First-principles data

crystal & symmetry & functional & result \\
\hline
PbAs & P63/mmc & LDA & shear modulus of elasticity 26 GPa; Young's modulus 68 GPa \\
Tl2HgS4 & I-42m & r2SCAN+rVV10 & atomic volume 26.0 Å^3/atom \\